First-principles data

1. hydroxylated monoclinic HfO2(001), with 7.6 bridging OH per nm², Cl atom (in AlCl2; bonded to Al, and to Hf of the surface; accepting an H bond from O) of the adsorbed product of the step O-H* + AlCl3 → O-AlCl2* + HCl, coverage 0.95 per nm²: HSE06 ΔSCF on r2SCAN+rVV10 geometries (remark: its lab check passed, but had no case like this; the product may have lower forms) core-level Cl 2p3/2 binding energy (from the vacuum level of the adsorbate-free surface, calibrated to one measured line) 203.78 eV
2. clean (110) surface of GaAs, Cl atom (bonded to Al, and to Ga of the surface) of intact adsorbed AlMe2Cl, adsorption density 0.74 nm⁻²: r2SCAN ΔSCF on r2SCAN+rVV10 geometries (remark: its lab check passed, but had no case like this) core-level Cl 2p3/2 binding energy (from the vacuum level of the adsorbate-free surface, calibrated to one measured line) 204.03 eV
3. bare Mo(110), Cl atom (bonded to Si) of intact adsorbed SiMeCl3, coverage 0.89 per nm²: RPBE ΔSCF on r2SCAN+rVV10 geometries (remark: its lab check passed, but had no case like this; at best metastable, as a reacted form is lower; the hole is probably overscreened in this small cell; a charge-transfer final state, so the main line may lie higher) core-level Cl 2p3/2 binding energy (from the Fermi level, calibrated to one measured line) 200.77 eV
4. bare (111)-oriented palladium surface, Cl atom (in ClSi; bonded to Si) of reacted Si2Cl6 (split into Cl3Si (on Pd), 2 × Cl (on Pd) and ClSi (on Pd)), adsorption density 0.95 nm⁻²: RPBE ΔSCF on r2SCAN+rVV10 geometries (remark: its lab check passed, but had no case like this; other products may be lower) core-level Cl 2p3/2 binding energy (from the Fermi level, calibrated to one measured line) 199.09 eV
5. Cl:Si₀.₅Ge₀.₅(100)-(2×1) with both atoms of every dimer singly Cl-terminated, surface Cl atom (bonded to Ge, and to Al of the adsorbate; 0.1 Å above the adsorbate-free surface's top heavy atom) beside reacted AlMe3 (split into C2H6AlCl (with Cl from the slab, on Cl) and CH3 (on Si)), adsorption density 0.82 nm⁻²: r2SCAN ΔSCF on r2SCAN+rVV10 geometries (remark: its lab check passed, but had no case like this; one random arrangement of the alloy; other products may be lower) core-level Cl 2p3/2 binding energy (from the vacuum level of the adsorbate-free surface, calibrated to one measured line) 204.93 eV
6. p(2×2) asymmetric-dimer reconstruction of clean Ge(100), Cl atom (bonded to B, and to Ge of the surface) of intact adsorbed BCl3, adsorption density 0.78 nm⁻²: PBEsol ΔSCF on r2SCAN+rVV10 geometries (remark: its lab check passed, but had no case like this; partly dissociated, with a bond stretched by over 18%; at best metastable, as a reacted form is lower) core-level Cl 2p3/2 binding energy (from the vacuum level of the adsorbate-free surface, calibrated to one measured line) 203.55 eV
7. bare β-Si3N4(10-10), Cl atom (in Cl2Si; bonded to Si; one of 2 alike) of reacted SiCl4 (split into Cl2Si (on N) and 2 × Cl (on Si)), coverage 0.76 per nm²: PBEsol ΔSCF on r2SCAN+rVV10 geometries (remark: its lab check passed, but had no case like this; other products may be lower) core-level Cl 2p3/2 binding energy (from the vacuum level of the adsorbate-free surface, calibrated to one measured line) 205.66 eV
8. clean NiSi(010) (Pnma setting, b the shortest axis), Cl atom (bonded to Al, and to Si of the surface) of intact adsorbed AlMeCl2, adsorption density 0.89 nm⁻²: r2SCAN ΔSCF on r2SCAN+rVV10 geometries (remark: its lab check passed, but had no case like this; the thin slab distorts; the surface is metastable, as it has a lower form; at best metastable, as a reacted form is lower) core-level Cl 2p3/2 binding energy (from the Fermi level, calibrated to one measured line) 199.51 eV
9. Ti₃AlC(001)/monoclinic HfO₂(001)/Ti₃AlC(001), added Cl atom (bonded to 1 Ti at 2.43 Å and 3 Hf at 2.43 to 2.95 Å; 2.2 Å into the monoclinic HfO2(001) from the electrode's outer plane) at Cl on O's site (2.2 Å into the monoclinic HfO2(001) from the electrode's outer plane) in a stack: r2SCAN ΔSCF (remark: atoms' shifts narrowly missed their lab check; one small model of the interface; the stack's own moments are left out; the oxide's binding energies are probably too high) core-level Cl 2p3/2 binding energy (from the Fermi level, calibrated to one measured line) 200.37 eV
10. pristine (0001) facet of α-phase Al₂O₃, Cl atom (bonded to Al, and to Al of the surface; one of 2 alike) of intact adsorbed AlMeCl2, adsorption density 0.73 nm⁻²: HSE06 ΔSCF on r2SCAN+rVV10 geometries (remark: its lab check passed, but had no case like this) core-level Cl 2p3/2 binding energy (from the vacuum level of the adsorbate-free surface, calibrated to one measured line) 204.90 eV
11. bixbyite In₂O₃ exposing an adsorbate-free (111) plane, Cl atom (bonded to Hf, and to In of the surface) of intact adsorbed HfCl4, adsorption density 0.56 nm⁻²: HSE06 ΔSCF on r2SCAN+rVV10 geometries (remark: its lab check passed, but had no case like this; partly dissociated, with a bond stretched by over 18%; at best metastable, as a reacted form is lower) core-level Cl 2p3/2 binding energy (from the vacuum level of the adsorbate-free surface, calibrated to one measured line) 203.72 eV
12. dimerized Si(100) (2×1) with a monolayer of F, one on each dimer atom, Cl atom (bonded to Ta; Cl-Ta 2.23 Å) of intact adsorbed TaCl5, adsorption density 0.85 nm⁻²: PBEsol ΔSCF on r2SCAN+rVV10 geometries (remark: its lab check passed, but had no case like this; less sure, as electrons probably drifted into a level that the hole pulls down) core-level Cl 2p3/2 binding energy (from the vacuum level of the adsorbate-free surface, calibrated to one measured line) 205.63 eV